Computed values

At the r²SCAN, at 0 K, by one route level, wurtzite lithium fluoride [#186] shows a spontaneous polarisation of 43.2 μC/cm². At the r²SCAN, at 0 K, by one route level, SrFe2O4 [#8] shows a spontaneous polarisation of 11.8 μC/cm².